Calculated properties

| Crystal | Case | Functional | Bond-breaking B···Br distance [Å] | B–Br Mayer BO (bond being broken) | Bond-breaking H···O distance [Å] | H–O Mayer BO (bond being broken) | r(B–O) for the bond being formed [Å] | Mayer bond order (MBO) of the B–O bond being formed |
|---|---|---|---|---|---|---|---|---|
| the transition state of the gas-phase protolysis BBr3 + H2O2 → BBr2OOH + HBr | singlet path | ωB97X-D3(BJ) | 2.37 | 0.65 | 1.29 | 0.34 | 1.49 | 1.04 |